With GGA-PBE, we obtain for Se<sub>Sn</sub><sup>×</sup> in a sheet of SnZrSe<sub>4</sub> (36-site supercell) a calculated HOMO-LUMO energy gap ΔE<sub>HL</sub> of 0.000 eV.
With GGA-PBE, we obtain for a (100)-oriented alpha-cristobalite-like CO<sub>2</sub> surface (8.2 Å slab) a conduction band minimum below the vacuum level of 4.4 eV.
With PET-OMAD-S (machine-learned potential), we obtain for a (110)-oriented tetragonal V<sub>2</sub>CN surface (space group P4/mmm) (4.1 Å slab) an E<sub>surf</sub> of 1.2 J/m2.
With LDA, we obtain for a (11-20)-oriented beta-MoB<sub>2</sub> surface (9.0 Å slab) a work function of 5.3 eV.
With PW91, we obtain for V<sub>Al</sub><sup>×</sup> in orthorhombic AlInPAs (space group Pmm2) (32-atom supercell, referenced to the pure elements) (remark: doubtful: it includes the strain energy of another functional's geometry) a formation energy E<sub>f</sub> of 4.4 eV.
Calculations on Sn<sub>Sb</sub> in orthorhombic CrSb<sub>2</sub> (space group Pnnm) (substitution level 1/16) with vdW-DF-cx (remark: not the ground state; doubtful: it includes the strain energy of another functional's geometry) yield a substitution energy E<sub>sub</sub> of 0.2 eV.
In the lab, H4NBr (solid, Pm-3m) shows a formation enthalpy of -270.8 kJ/mol (298 K). With PET-OMAD-S+D3(BJ) (machine-learned potential), we obtain for cubic H<sub>4</sub>NBr (space group P-43m) a heat of formation of -0.7 eV atom⁻¹.
With r²SCAN, we obtain for Se substituting for N (next to 6 Sc) in Y2Sc2InN5 (space group R-3m) (6.67% Se) an a-axis length of 3.390 angstrom, a c of 40.78 angstrom, an average distance from the dopant site to its 6 nearest neighbors of 2.581 angstrom and a change in average atomic volume of 4.384 %.